{"compound": "Sb atom adsorbed on free-standing graphene containing a divacancy with 4 O-for-C substitutions around its edge", "method": "HSE06+rVV10 on r2SCAN+rVV10 geometries", "remark": "not checked against measurements; assumes that the spin changes freely", "through-plane migration barrier across the sheet from the landing site [eV]": 1.72}
{"compound": "one palladium atom on an unsupported 1H-MoSe2 monolayer with a pair of selenium vacancies stacked directly above one another in the two faces", "method": "r2SCAN+rVV10", "remark": "not checked against measurements", "through-plane migration barrier across the sheet from the landing site [eV]": 2.56}
{"compound": "one Bi atom on free-standing pristine monolayer 1T-ZrS2", "method": "r2SCAN+rVV10", "remark": "not checked against measurements; may not be converged", "through-plane migration barrier across the sheet from the landing site [eV]": 3.55}
{"compound": "Cu single atom + V_S(top) + V_S(bottom), nearest pair, in free-standing 1T-ZrS2 monolayer", "method": "rev-vdW-DF2 on r2SCAN+rVV10 geometries", "remark": "not checked against measurements; the empty opening is metastable", "through-plane migration barrier across the sheet from the landing site [eV]": 0.84}
{"compound": "Cu adatom on free-standing graphene with a H-passivated six-atom pore (one ring missing), one H on each of the 6 rim atoms", "method": "RPBE on r2SCAN+rVV10 geometries", "remark": "not checked against measurements; the top is a crossing of two electronic states", "through-plane migration barrier across the sheet from the landing site [eV]": 1.11}
{"compound": "single Ag atom on freestanding 1T-PtS2 monolayer with one S vacancy in the top S layer", "method": "r2SCAN+rVV10", "remark": "not checked against measurements", "energy barrier for penetration through the sheet from above, measured from the landing site [eV]": 3.03, "ΔE‡ for upward passage through the sheet, relative to the landing site on the lower face [eV]": 2.17}
{"compound": "isolated Co atom on substrate-free 1H-WS2 single layer with a same-side S vacancy pair on nearest-neighbour sites of the upper face", "method": "rev-vdW-DF2 on r2SCAN+rVV10 geometries", "remark": "not checked against measurements", "energy barrier for penetration through the sheet from above, measured from the landing site [eV]": 3.06, "ΔE‡ for upward passage through the sheet, relative to the landing site on the lower face [eV]": 1.76}
{"compound": "K single atom on pristine 1T-phase PtSe2 monolayer, free-standing", "method": "RPBE on r2SCAN+rVV10 geometries", "remark": "not checked against measurements; may not be converged", "through-plane migration barrier across the sheet from the landing site [eV]": 4.32}
{"compound": "one platinum atom on an unsupported 1H-NbS2 monolayer with a pair of sulfur vacancies stacked directly above one another in the two faces", "method": "RPBE on rev-vdW-DF2 geometries", "remark": "not checked against measurements; leaving the opening costs more", "through-plane migration barrier across the sheet from the landing site [eV]": 1.36}
{"compound": "one Ti atom on free-standing monolayer 1H-TaS2 with O in place of one S of the upper face", "method": "RPBE on rev-vdW-DF2 geometries", "remark": "not checked against measurements", "energy barrier for penetration through the sheet from above, measured from the landing site [eV]": 3.39, "ΔE‡ for upward passage through the sheet, relative to the landing site on the lower face [eV]": 3.09}
{"compound": "isolated W atom on suspended defect-free single-layer 2H-WSe2, strained 2% biaxially in tension", "method": "HSE06+rVV10 on r2SCAN+rVV10 geometries", "remark": "not checked against measurements; the top is a crossing of two electronic states; a trap on the path costs more to leave; assumes that the spin changes freely", "through-plane migration barrier across the sheet from the landing site [eV]": 0.26}
{"compound": "single molybdenum adatom on suspended monolayer GaSe without defects", "method": "HSE06+rVV10 on r2SCAN+rVV10 geometries", "remark": "not checked against measurements; the top is a crossing of two electronic states; a trap on the path costs more to leave; assumes that the spin changes freely", "through-plane migration barrier across the sheet from the landing site [eV]": 0.31}
{"compound": "one Ni atom on a substrate-free GaSe single layer with an isolated Se vacancy in the uppermost Se plane", "method": "rev-vdW-DF2 on r2SCAN+rVV10 geometries", "remark": "not checked against measurements; a trap on the path costs more to leave; from below, a trap on the path costs more to leave", "energy barrier for penetration through the sheet from above, measured from the landing site [eV]": 1.26, "ΔE‡ for upward passage through the sheet, relative to the landing site on the lower face [eV]": 0.20}
{"compound": "Co single atom on pristine 1T-phase ZrS2 monolayer, free-standing", "method": "RPBE on r2SCAN+rVV10 geometries", "remark": "not checked against measurements; assumes that the spin changes freely", "through-plane migration barrier across the sheet from the landing site [eV]": 1.98}
{"compound": "Au single atom + V_S(top) + V_S(bottom), nearest pair, in free-standing 1T-HfS2 monolayer", "method": "rev-vdW-DF2 on r2SCAN+rVV10 geometries", "remark": "not checked against measurements; leaving the opening costs more", "through-plane migration barrier across the sheet from the landing site [eV]": 1.42}
{"compound": "Mn single atom + V_S(top) + V_S(bottom), nearest pair, in free-standing 1T-PtS2 monolayer", "method": "r2SCAN+rVV10", "remark": "not checked against measurements; the empty opening is metastable; a trap on the path costs more to leave; leaving the opening costs more", "through-plane migration barrier across the sheet from the landing site [eV]": 1.01}